Computed values

[r²SCAN] PdAl5 intermetallic (space group I4/mcm): 300 K resistivity of 8-nm-wide square nanowires calculated with the r²SCAN functional = 19.8 μΩ cm
[r²SCAN] Sn4P3 (space group R-3m): 300 K resistivity of 8-nm-wide square nanowires calculated with the r²SCAN functional = 35.8 μΩ cm
[r²SCAN] YbGa intermetallic (space group Cmcm): 300 K resistivity of 8-nm-wide square nanowires calculated with the r²SCAN functional = 33.8 μΩ cm
[r²SCAN] Li2LaAl4 intermetallic (space group R-3m): 300 K resistivity of 8-nm-wide square nanowires calculated with the r²SCAN functional = 51.4 μΩ cm
[r²SCAN] CaRu2P2 (space group I4/mmm): 300 K resistivity of 8-nm-wide square nanowires calculated with the r²SCAN functional = 33.3 μΩ cm
[r²SCAN] lanthanum magnesium nitride (La3MgN) (space group Pm-3m): 300 K resistivity of 8-nm-wide square nanowires calculated with the r²SCAN functional = 56.6 μΩ cm
[r²SCAN] SrPd3In2 (space group P6mm): 300 K resistivity of 8-nm-wide square nanowires calculated with the r²SCAN functional = 10.3 μΩ cm
[r²SCAN] BaZn2GeSi (space group I4mm): 300 K resistivity of 8-nm-wide square nanowires calculated with the r²SCAN functional = 60.8 μΩ cm
[r²SCAN] LiGa intermetallic (space group P4/mmm): 300 K resistivity of 8-nm-wide square nanowires calculated with the r²SCAN functional = 14.8 μΩ cm
[r²SCAN] YCdSn intermetallic (space group I4/mmm): 300 K resistivity of 8-nm-wide square nanowires calculated with the r²SCAN functional = 36.2 μΩ cm
[r²SCAN] RbIr4Si3 (space group P4/mmm): 300 K resistivity of 8-nm-wide square nanowires calculated with the r²SCAN functional = 26.0 μΩ cm
[r²SCAN] V7Pt (space group Pm-3): 300 K resistivity of 8-nm-wide square nanowires calculated with the r²SCAN functional = 66.4 μΩ cm
[r²SCAN] HfWTc2 (space group Fm-3m): 300 K resistivity of 8-nm-wide square nanowires calculated with the r²SCAN functional = 34.7 μΩ cm
[r²SCAN] scandium copper phosphide (ScCuP2) (space group P2_1/m): 300 K resistivity of 8-nm-wide square nanowires calculated with the r²SCAN functional = 49.1 μΩ cm
[r²SCAN] ZrNi2Al5 intermetallic (space group I4/mmm): 300 K resistivity of 8-nm-wide square nanowires calculated with the r²SCAN functional = 26.1 μΩ cm
[r²SCAN] nickel beryllium silicide (Ni3Be2Si2) (space group R-3m): 300 K resistivity of 8-nm-wide square nanowires calculated with the r²SCAN functional = 19.9 μΩ cm